DFT results

Within PBEsol, a rock-salt SrO supercell with 2 of its 16 Sr atoms replaced by Ba (one quasi-random cell, stress-free, space group Fmmm, pseudocubic axes a ≤ b ≤ c, single domain at 0 K and fixed strain) (remark: the same calculation in r2SCAN+rVV10 missed its lab check) is found to have a mean zero-frequency dielectric permittivity ε(0) of 24.0, a static dielectric constant ε_0 in the a direction of 23.8, a b-axis static dielectric constant of 23.8 and an ε_c(0) of 24.3.

Within LDA, perovskite-phase BaTiO₃ with Pb occupying 1 of the Ba sites in 8 formula units (sp. gr. R3m, zero-stress lattice held fixed, one domain at 0 K, pseudocubic a, b, c from shortest to longest) (remark: the same calculation in r2SCAN+rVV10 missed its lab check; the cell is polar, so this may be a frozen ferroelectric's response) is found to have a mean zero-frequency dielectric permittivity ε(0) of 111, a static dielectric constant ε_0 in the a direction of 111, a b-axis static dielectric constant of 111 and an ε_c(0) of 111.

Within r2SCAN+rVV10, tetragonal (P42/nmc) ZrO2 with Ho on 6.25% of the cation sites and compensating vacancies on 1.56% of the O sites (stress-free, one quasi-random Zr30Ho2O63 cell) (remark: this method missed its lab check) is found to have a mean static dielectric constant at fixed strain of 41.0, a lowest principal low-frequency permittivity at constant strain, electronic plus ionic of 20.8, an intermediate principal clamped static permittivity ε^S of 50.7 and a highest principal component of the static clamped-strain permittivity of 51.6.

Within r2SCAN+rVV10 with PBEsol's Born charges and ε∞, Nd/Al co-doped CaTiO₃ perovskite (4 Nd replacing Ca and 4 Al replacing Ti per 8 f.u.) (one stress-free quasi-random supercell, space group: P1, pseudocubic axes: a ≤ b ≤ c, single domain, temperature: 0 K, strain: fixed) (remark: this method missed its lab check; the perovskite cell's tilts and polarity may come from its cation order; the cell is polar, so this may be a frozen ferroelectric's response; r2SCAN+rVV10 overestimates undoped CaTiO3's permittivity) is found to have a mean zero-frequency dielectric permittivity ε(0) of 38.5, a static dielectric constant ε_0 in the a direction of 41.0, a b-axis static dielectric constant of 34.0 and an ε_c(0) of 40.4.

Within LDA, barium and molybdenum co-doped HfO₂, monoclinic P21/c polymorph, 3.12% and 3.12% of cation sites respectively (unstressed, disorder represented by a single Hf₃₀BaMoO₆₄ quasirandom cell) is found to have a mean static dielectric constant at fixed strain of 19.0, a lowest principal low-frequency permittivity at constant strain, electronic plus ionic of 15.4, an intermediate principal clamped static permittivity ε^S of 19.8 and a highest principal component of the static clamped-strain permittivity of 21.6.

Within r2SCAN, polar orthorhombic Hf₀.₅Zr₀.₅O₂ (space group Pca2_1) with 9.38% of the cations replaced by Sc and 9.38% by P (unstressed, disorder represented by a single Hf₁₃Zr₁₃Sc₃P₃O₆₄ quasirandom cell) is found to have a mean static dielectric constant at fixed strain of 24.2, an ε_11^S (static, a = long axis) of 19.9, a static relative permittivity ε_r along the b axis at constant strain of 25.9 and a static dielectric constant parallel to the polarization axis c at constant strain of 26.6.

Y+Mo co-substituted Hf₀.₅Zr₀.₅O₂ with the tetragonal P42/nmc structure (cation-site fractions: 12.5% Y, 6.25% Mo) (unstressed, disorder represented by a single Hf₁₃Zr₁₃Y₄Mo₂O₆₄ quasirandom cell) was studied in PBEsol (remark: the same calculation in r2SCAN+rVV10 missed its lab check; the tetragonal cell is distorted, and is tetragonal only on average), where its mean static dielectric constant at fixed strain equals 34.2, its lowest principal low-frequency permittivity at constant strain, electronic plus ionic equals 25.2, its intermediate principal clamped static permittivity ε^S equals 36.4 and its highest principal component of the static clamped-strain permittivity equals 41.0.

Ti-doped monoclinic Hf₀.₂₅Zr₀.₇₅O₂ (P21/c) with 6.25% of cation sites substituted (unstressed, disorder represented by a single Zr₂₃Hf₇Ti₂O₆₄ quasirandom cell) was studied in r2SCAN, where its mean static dielectric constant at fixed strain equals 20.8, its lowest principal low-frequency permittivity at constant strain, electronic plus ionic equals 16.7, its intermediate principal clamped static permittivity ε^S equals 21.7 and its highest principal component of the static clamped-strain permittivity equals 24.1.